Formula & Space group & Method & Remark & Result & experiment \\
\hline
CaN$_2$Ta & R-3m & r2SCAN meta-GGA & - & mean atomic volume 12.0 Å^3/atom & - \\
N$_5$Ta$_4$ & I4/m & r2SCAN, harmonic & - & frequency of the lowest-lying optic mode at the Brillouin-zone centre (r²SCAN, imaginary taken as negative) 107 cm⁻¹; highest zone-centre mode frequency from r²SCAN, neglecting LO–TO splitting 693 cm⁻¹; DFT (r2SCAN) frequency of the lowest-lying period-doubling lattice mode (imaginary taken as negative) 79 cm⁻¹; largest-magnitude imaginary frequency in the r2SCAN phonon spectrum (shown as negative, 0 if none) 0 cm⁻¹; maximum phonon frequency (r2SCAN) 718 cm⁻¹; r²SCAN mean phonon frequency 371 cm⁻¹ & - \\
Be$_2$Ru & P-62m & r2SCAN meta-GGA & - & ΔE$_f$ 0.02 eV atom⁻¹ & - \\
F$_7$GaHf & C2/m & r2SCAN meta-GGA & - & ΔE$_f$ -3.52 eV atom⁻¹ & - \\
Ba$_2$F$_2$NbO$_3$ & I4mm & r2SCAN+rVV10 & - & ρ$_{calc}$ 5.71 g/cm3; E$_{coh}$ 6.07 eV atom⁻¹; electronic density of states at the Fermi level N(E$_F$) 0.24 per eV per atom & - \\
Cs$_2$F$_4$OTi & P4mm & r2SCAN meta-GGA & - & pressure derivative of the average refractive index (dn/dP) 22.46 10⁻³ per GPa; largest stress-optical coefficient 26.07 per TPa; highest AO figure of merit for longitudinal acoustic waves 50.08 10⁻¹⁵ s³/kg; highest value of the Brillouin figure n⁷p²/(ρv) 258.6 10⁻⁹ m² s/kg & - \\
Na2TiAs2 & Ibam & HSE06 hybrid DFT & - & theoretical electronic band gap 0.71 eV & - \\
H$_4$IN & P4/nmm & DD-r2SCANH with spin-orbit coupling & - & theoretical electronic band gap 5.88 eV & - \\
BaK$_2$O$_8$W$_2$ & R-3m & r2SCAN meta-GGA & without LO-TO splitting & highest phonon wavenumber at q = 0 (without LO–TO splitting) 950 cm⁻¹ & - \\
rock-salt ThC & Fm-3m & r2SCAN+rVV10 & - & ΔE$_f$ -0.43 eV atom⁻¹ & formation enthalpy = -29.6 kcal/mol (298.15 K, combustion calorimetry) \\
Ba$_5$O$_{15}$Ta$_4$ & P-3m1 & r2SCAN meta-GGA & - & ΔE$_f$ -3.31 eV atom⁻¹ & - \\
ScZrP & Pnma & r2SCAN, from the optical spectrum & - & Drude plasma frequency 2.52 eV & - \\
H$_2$Li$_2$Pt & I4/mmm & vdW-DF-cx & - & ρ$_{calc}$ 7.12 g/cm3; formation energy with respect to competing phases -15 meV per atom; electronic density of states at the Fermi level N(E$_F$) 0.09 per eV per atom & - \\
SrCdZnO3 & Cmcm & r2SCAN, averaged at 300 K & - & mean hole effective mass m$_h$* 1.27 m_e & - \\
Nb$_2$PtSe$_6$ & C2/m & r2SCAN meta-GGA & - & spread of SC gap Δ(k) over the FS, r2SCAN 132 %; intrinsic coherence length ξ$_0$ from r²SCAN 229 nm; intrinsic London penetration depth calculated with r²SCAN 126 nm; r2SCAN product λ⟨ω²⟩ of EPC constant and mean square phonon frequency 80 meV²; ω$_{log}$ (r2SCAN) 5.8 meV & - \\
AlHgLi$_2$ & P4/mmm & r2SCAN meta-GGA & - & net magnetization 0.00 μB/atom & - \\